C5N4 (space group R3c, No. 161), +3% biaxial strain in the (11-20) plane | r²SCAN+D3(BJ) (remark: doubtful: two programs disagree under rev-vdW-DF2) | hole mass (harmonic mean over directions) 2.939 m_e
C3H5NTe2 (space group P-1), at 4 GPa | rVV10 (remark: doubtful) | hole mass (harmonic mean over directions) 1.027 m_e
BaCa2OP2Sr (space group I4mm, No. 107) | mBJ | hole mass (harmonic mean over directions) 0.468 m_e
AuSb3O6 (space group P2/m), at 5 GPa | GGA-PBEsol (remark: doubtful) | hole mass (harmonic mean over directions) 2.772 m_e
As4BeGe2Hg (space group Aem2, No. 39) | r²SCAN (remark: doubtful: the gap is so narrow that the bands may be inverted) | hole mass (harmonic mean over directions) 0.071 m_e
Ca3O5Si (space group I4/mcm, No. 140) | r²SCAN (remark: doubtful) | hole mass (harmonic mean over directions) 1.287 m_e
HfS4Se2Sn2 (space group Cm, No. 8) | r²SCAN+D3(BJ) | hole mass (harmonic mean over directions) 0.445 m_e
CO2 (space group Pbcn), at 6 GPa | EV93 (remark: doubtful) | hole mass (harmonic mean over directions) 2.240 m_e